First-principles data

Compound; System; Theory; Remark; Quadrupole coupling C_Q of ⁶⁷Zn [MHz]; Field-gradient asymmetry η
InGaZnO4 (amorphous, low density, 5.53 g/cm³); "Zn atom (bonded to 4 O; 2.29 Å from the defect) at interstitial H (charge +1; as a hydroxyl; nearest metals Zn at 2.3 Å, Ga at 2.5 Å, In at 2.6 Å, Zn at 2.8 Å and In at 2.9 Å)"; r2SCAN; "such values missed their lab check; a learned potential made the glass"; -12.9; 0.28